[r2SCAN+U] Ce₆RuBr₁₀ (cerium ruthenium bromide) in No. 2: mass density = 4.73 g/cm3
[r²SCAN] Ti-Au compound Ti₃Au₅ in No. 123: mass density = 13.8 g/cm3
[r²SCAN] SrCuMgF₆ (strontium copper magnesium fluoride) in No. 163: mass density = 3.86 g/cm3
[r²SCAN] Cr-Ru compound Cr₃Ru in No. 123: mass density = 8.23 g/cm3